Calculations on TiZr$_{3}$O$_{8}$ (I$\bar{4}$2m) with DFT (LDA) yield a mean atomic volume of 10.5 Å³/atom.
With MACE-MPA-0 (machine-learned potential), we obtain for NbTi$_{2}$Zr$_{2}$N$_{5}$ (Immm) (-1.5% biaxial strain in the (100) plane) a mean atomic volume of 10.9 Å³/atom.
Calculations on TlCo$_{3}$N (Pm$\bar{3}$m) (no spin) with vdW-DF yield a mean atomic volume of 12.2 Å³/atom.
Calculations on ZnMg$_{3}$O$_{4}$ (Cmmm) (+1.2% biaxial strain in the (001) plane) with DFT-PBEsol yield a mean atomic volume of 9.6 Å³/atom.
Calculations on HfCoB (P-62m) with MACE-MPA-0 (machine-learned potential) yield a mean atomic volume of 11.7 Å³/atom.
With DFT-r2SCAN, we obtain for Sn3Ge4Te7 (C2/m) a mean atomic volume of 29.0 Å³/atom.
With PET-OMAD-S (machine-learned potential), we obtain for GeSi$_{2}$N$_{4}$ (Pm) (-1.2% biaxial strain in the (100) plane) a mean atomic volume of 10.9 Å³/atom.
Calculations on antiperovskite lithium oxide chloride with PET-OMAD-S (machine-learned potential) yield a mean atomic volume of 11.3 Å³/atom.